- Si(100)-(2×1):H with one H per dimer atom versus amorphous SiO2 with 4.1 OH nm⁻², initial uptake of Mo(CO)6 with no inhibitor, precursor at 10 Pa: transition-state theory on HSE06-D3(BJ)//r2SCAN+rVV10 (no better than guessing on published processes) (remark: r2SCAN+rVV10 missed its lab check on sticking probabilities; first steps on ideal surfaces, not a film's selectivity; one patch of a glass that a learned potential made; the slab has a lower form; this approach missed its lab check on selectivity) uptake-rate ratio of hydrogen-passivated silicon to SiO2 at 150 °C (log10 scale) -5.7, uptake-rate ratio of hydrogen-passivated silicon to SiO2 at 250 °C (log10 scale) -4.4, uptake-rate ratio of hydrogen-passivated silicon to SiO2 at 350 °C (log10 scale) -3.5